Computed values

r2SCAN+rVV10 run on TcMgBr6 (space group #162) finished: θ_CW = -69 K